DFT results

compound; symmetry; theory; remark; ρ [g/cm³]
SrGeO4H2; I-42d; DFT (r2SCAN); -; 4.16
SrVO(PO₄); C2/c; r2SCAN+U; -; 4.25
Ba3IrO6; P4/mnc; DFT (r2SCAN); -; 6.92
potassium neodymium vanadium oxide K₃NdV₂O₈; P2₁/m; DFT (r2SCAN); elastically unstable; 3.69
silver nickel rhodium fluoride AgNiRhF₆; P4₂nm; r2SCAN+U; -; 5.39
calcium platinum aluminum germanide Ca₂Pt₄Al₃Ge; P4̄m2; DFT (r2SCAN); elastically unstable; 9.03
LaTi6O12; Cm; r2SCAN+U; -; 4.64
(H₃O)₂C₂O₂N₈; C2/m; r2SCAN+rVV10; -; 2.00